We ran r2SCAN+rVV10 on the reaction BH3(g) → BH2* + H* (dissociative adsorption) at the two atoms of one dimer (bare Si and bare Si) on bare Si(001)-(2×1) surface, biaxial strain −1.5% (periodic surface cell, 2.29 nm²) and found that its B-Si distance at the transition state (a bond that the reaction forms) is 1.97 Å, its H-Si distance at the transition state (a bond that the reaction forms) is 1.52 Å, its B-H distance at the transition state (a bond that the reaction breaks) is 1.91 Å and its lower bound on the transition state's imaginary frequency is 293 cm-1.